Simulation summary

ωB97X-D3(BJ) predicts that an intermediate formed when TaHI₄ undergoes gas-phase ligand exchange with BH₃ to yield TaH₂I₃ and BH₂I (spin singlet, original and newly formed bonds coexisting) has a ΔS(298 K, 1 bar) relative to separated reactants of -153.2 J/(mol K), a r(Ta–B) for the extra bond linking the two reactants of 2.33 Å, an order of the additional tantalum-boron bond between the two reacting species from Mayer analysis of 0.42, a r(Ta–H) for the extra bond linking the two reactants of 2.11 Å, an order of the additional tantalum-hydrogen bond between the two reacting species from Mayer analysis of 0.24 and a sum of Hirshfeld charges on the atoms of the first reactant of 0.11 e.

r²SCAN ΔSCF on HSE06 geometries gives an Al atom (bonded to 1 H at 1.56 Å and 3 O at 1.72 to 1.83 Å; bonded to the added H; 0.5 Å into the amorphous SiO2 from the interface) at interstitial H (charge -1; 1.4 Å into the amorphous SiO2 from the interface) in a stack of bilayer of a-Al₂O₃ on top of a-SiO₂ (remark: atoms' shifts narrowly missed their lab check; one small model of the interface; the frozen core made Al's shifts 12% off in test molecules; not converged with the cell's size) an EB(Al 2p, with defect) − EB(Al 2p, same atom without defect) of -1.61 eV.

ωB97M-V/SMD//B3LYP-D4 with no outer waters and a literature proton hydration energy gives the dissociation of aqueous [Zr(C₃H₃O₄)(OH)(H₂O)₄]²⁺ into [Zr(C₃H₂O₄)(OH)(H₂O)₄]⁺ and H⁺ (ligand, in any protonation state: malonate) (remark: this method missed its lab check; the method's mean absolute error on like measurements is 4.1 log units) a pKa (25 °C) of -6.0 and a standard reaction Gibbs energy at 25 °C of -34.0 kJ/mol.

optB88-vdW//rev-vdW-DF2 gives AlI₃ adsorbed on Al-terminated Al₃Ta(110) precovered with 17.9 Ta per nm² (slab area 1.4 × 10⁻¹⁴ cm² per cell) (remark: the same calculation in rev-vdW-DF2 missed its lab check on clean surfaces; an adsorbed state may be short-lived; it may split as it lands) an adsorption energy E_ads (negative = bound) of -4.26 eV and an adsorption energy difference from the bare surface (positive if weaker) of -1.66 eV.

LDA predicts that a Ruddlesden-Popper Sr₅Ti₄O₁₃ supercell (2 f.u.) in which Ba replaces 2 of the Sr atoms (lowest arrangement found, stress-free, space group Aea2, the ideal Ruddlesden-Popper cell's axes a ≤ b) (remark: not checked against measurements; functionals disagree on whether it's polar; includes local shifts around the defects) has a mean polar off-centring of titanium along the a axis of 0.000 Å, an average b-axis polar displacement of titanium atoms of 0.000 Å and an average Ti polar off-centering along c of 0.004 Å.

r2SCAN gives an In atom (bonded to 6 O; 3.65 Å from the defect) at an O vacancy (charge 0; the missing O was bonded to 3 Ga; nearest metals Ga at 1.6 Å, Ga at 2.5 Å, Zn at 2.6 Å, Ga at 2.6 Å and Ga at 3.3 Å) in amorphous mixed oxide of indium, gallium and zinc in the atomic proportions 1:3:2 (remark: such values missed their lab check, which had only other elements; a learned potential made the glass) a ¹¹⁵In quadrupole coupling C_Q (eQV_zz/h) of -183 MHz and an electric field gradient asymmetry parameter of 0.83.

PW6B95-D3(BJ)//ωB97X-D3(BJ) gives the homogeneous gas-phase protolytic reaction between BBr₃ and (CH₃)₃CNH₂ producing BBr₂NHC(CH₃)₃ and HBr (remark: the same calculation in ωB97M-V missed its lab check on activation energies) a Δ‡H at 298 K (singlet PES, referenced to separated reactants) of -13.7 kJ/mol.

PBEsol on HSE06 geometries predicts that the La_Zr–V_O center in monoclinic ZrO₂ (charge -2, spin 1/2, on the O site with 3 Zr at a mean 2.09 Å, about C1 symmetry, nucleus: Zr with 7 O at 2.11 to 2.26 Å, 3.27 Å from the atom with the most spin) (remark: hardly checked against measurements for such a metal; much of the isotropic part may be the PAW potential's error; the isotropic part is numerically unsure by about 3 MHz; the orbital term is left out, and may be large; the isotropic part lacks core polarization) has a ⁹¹Zr isotropic hyperfine coupling constant of 18.2 MHz.

r²SCAN+rVV10//rev-vdW-DF2 gives the reaction Si₃H₈* + I* → SiH₃SiH₂SiH₂* + HI* on Si-terminated NbSi₂(10-12) precovered with 5.2 I per nm² (slab area 1.53 × 10⁻¹⁴ cm² per cell) (remark: not checked against measurements; an adsorbed state may be short-lived; the layer rearranges into a higher form than its reference, and a lower one may exist) an energy of reaction with all species adsorbed separately of 0.54 eV.

ωB97M-V//r²SCAN+rVV10 predicts that NF3 adsorbed on Si(100)-(2×1), with one F on each dimer atom (coverage 0.85 per nm², intact) (remark: not checked against measurements; at best metastable, as a reacted form is lower in r2SCAN+rVV10) has an adsorption energy (negative if bound) of -0.23 eV.

HSE06 gives a regular Al-O bond near the interface of orthorhombic HfO₂(100) on amorphous Al₂O₃ (1.1 Å into the amorphous Al2O3 from interface 1, total charge 0, reaction: Al-O + H2 → Al-H + H-O) (remark: one path at one site in one model; an end point may not be fully relaxed; may include a change elsewhere in the stack; not checked against measurements) a ΔE‡ (forward) of 0.62 eV, an activation energy of the reverse reaction of 0.50 eV and a ΔE_rxn of 0.12 eV.

HSE06 predicts that Zr on La's site next to a vacancy of O in hexagonal La2O3 (P-3m1) (charge 0, spin 1/2, on the O site with 4 La at a mean 2.39 Å, about Cs symmetry) (remark: this charge is never the stable one) has a net unpaired spin on all lanthanum atoms combined of 0.50 electrons, a net unpaired spin on all oxygen atoms combined of 0.37 electrons and a net unpaired spin on all zirconium atoms combined of 0.12 electrons.